When F on O's site next to Y on Hf's site in HfO2 in Pca21 (charge +1, spin 1/2, on the O site with 3 Hf at a mean 2.10 Å, about C1 symmetry, nucleus: Y with 6 O at 2.19 to 2.36 Å and 1 F at 2.20 Å, part of the defect, 2.36 Å from the atom with the most spin) is calculated with DFT-HSE06 (remark: the electron may be partly the host's own; the isotropic part lacks core polarization), the yttrium-89 principal hyperfine coupling closest to zero is 0.81 MHz, the ⁸⁹Y principal hyperfine coupling constant (intermediate in magnitude) is 2.31 MHz and the ⁸⁹Y principal hyperfine coupling constant (largest in magnitude) is 2.44 MHz.
We ran DFT-HSE06 on an Y–H defect pair (Y(Hf)–H(i)) in HZO (HfZrO4) in Pc (polar orthorhombic phase, Hf and Zr in alternate (001) planes, charge -1, spin 1/2, about C1 symmetry, nucleus: Y with 7 O at 2.16 to 2.38 Å and 1 H at 2.41 Å, part of the defect, 3.39 Å from the atom with the most spin) (remark: hardly checked against measurements for such a metal; this charge is never the stable one; the isotropic part lacks core polarization) and found that its yttrium-89 principal hyperfine coupling closest to zero is 0.64 MHz, its ⁸⁹Y principal hyperfine coupling constant (intermediate in magnitude) is 2.22 MHz and its ⁸⁹Y principal hyperfine coupling constant (largest in magnitude) is 2.45 MHz.